* the gas-phase dissociative electron attachment e⁻ + borazine → H5B3N3⁻ (SMILES [B]1NBNBN1) + H: PBE0-D3(BJ)//ωB97X-D3(BJ) (remark: not checked against measurements) thermodynamic threshold energy at 0 K 4.34 eV